At the HSE06 level, CdHgZn₄Se₂Te₄ (C2) shows a maximum phonon frequency at Γ (simulation cell) of 196.2 cm⁻¹ and a ΔE_mix vs. Imm2 HgZn₂SeTe₂ and Imm2 CdZn₂SeTe₂ of 0.045 meV atom⁻¹.
According to HSE06, Ba2CaZn3O3S3 (R3) has a maximum phonon frequency at Γ (simulation cell) of 537.6 cm⁻¹ and a ΔE_mix vs. P3m1 BaZnOS and P3m1 CaZnOS of -2.089 meV atom⁻¹.
According to GGA-PBEsol, Al₅NAsP₂Sb (Cm) has a maximum phonon frequency at Γ (simulation cell) of 647.6 cm⁻¹ and a ΔE_mix vs. Cm Al₅NAs₃Sb and Cm Al₅NP₃Sb of 5.375 meV atom⁻¹.
According to r²SCAN, BaAsO₃ (Fm3̄m) has a maximum phonon frequency at Γ (simulation cell) of 579.8 cm⁻¹.
At the HSE06 level, ordered Ba₀.₅Sr₀.₅PbO₃ (I4̄2m) shows a maximum phonon frequency at Γ (simulation cell) of 663.1 cm⁻¹.
According to HSE06, Cd₇S₄Te₃ (Imm2) has a maximum phonon frequency at Γ (simulation cell) of 280.5 cm⁻¹.
According to r²SCAN+D4, ordered Ba₀.₅Sr₀.₅Al₁.₅Ga₀.₅O₄ (P3) has a maximum phonon frequency at Γ (simulation cell) of 927.3 cm⁻¹.
At the MACE-MPA-0 (machine-learned potential) level, TaIrCoAl (R3m) ((110) in-plane biaxial strain of -1%) shows a maximum phonon frequency at Γ (simulation cell) of 301.3 cm⁻¹, an E_strain of 3.026 meV atom⁻¹ and an avg. in-plane stress (+ = tension) of -3.522 GPa.
At the PBEsol+D3(BJ) level, ordered Ba₀.₅Ca₀.₅Se₃ (Amm2) shows a maximum phonon frequency at Γ (simulation cell) of 271.9 cm⁻¹.
At the r²SCAN level, YInCu₂O₄ (P2/m) shows a maximum phonon frequency at Γ (simulation cell) of 671.2 cm⁻¹ and a ΔE_mix vs. R3̄m YCuO₂ and R3̄m InCuO₂ of 27.02 meV atom⁻¹.
According to PET-OMat-S (machine-learned potential), MgLaAuZn (Imm2) has a maximum phonon frequency at Γ (simulation cell) of 172.3 cm⁻¹.
At the PET-MAD-S 1.6+D3(BJ) (machine-learned potential) level, ZnSiP₂ (P4̄m2) shows a maximum phonon frequency at Γ (simulation cell) of 495.1 cm⁻¹.
According to GGA-PBEsol, Te₂SeSO₈ (Cm) has a maximum phonon frequency at Γ (simulation cell) of 943.9 cm⁻¹.
At the r²SCAN+rVV10 level, TeO₂F₂ (Pmm2) (cell parameters taken from WO₂F₂) shows a maximum phonon frequency at Γ (simulation cell) of 844.3 cm⁻¹.
According to GGA-PBEsol, Sn6Se2Te3S (C2) has a maximum phonon frequency at Γ (simulation cell) of 142.8 cm⁻¹.
According to GGA-PBEsol, NiPtF₆ (R3̄) has a maximum phonon frequency at Γ (simulation cell) of 556.0 cm⁻¹ and a maximum site-projected spin moment of 1.610 Bohr magnetons.